Computed values

At the rev-vdW-DF2 level, the band of the C-C stretch of CH3 bonded to C (the lower in wavenumber of 2 such; 2 modes per cell) at the reacting site after the step O-SiMe3* + [AlMe2(OiPr)]2 → O-Al2Me3(OiPr)2* + SiMe4 (earlier: SiMe3(NMe2) binds at O-H and loses NMe2 as HNMe2) on (101) surface of α-cristobalite SiO2 with 4.9 Q³ silanols/nm² (1.6 nm² cell) (remark: such values missed their lab check in r2SCAN+rVV10; the product may have lower forms) shows a harmonic wavenumber (intensity-weighted mean) of 828 cm-1. At the rev-vdW-DF2 level, the band of the symmetric N-C stretch of CH3 bonded to N (one mode per cell) at the reacting site after the step SiMe3(NMe2) → SiMe3* + NMe2* on half a monolayer of O in threefold-hollow sites on Mo(110), 2×1 (1.1 nm² cell) (remark: such values missed their lab check in r2SCAN+rVV10; the product may have lower forms) shows a harmonic wavenumber of 899 cm-1.